DFT results

| Formula | System | Method | Remark | Total spin moment per cell [Bohr magnetons] | Largest local spin magnetic moment μ_spin [Bohr magnetons] |
|---|---|---|---|---|---|
| 4H-SiC | Li(Si) (site 1 of 2), 1 out of 16 | DD-RSH-CAM | doubtful | 0.500 | 0.164 |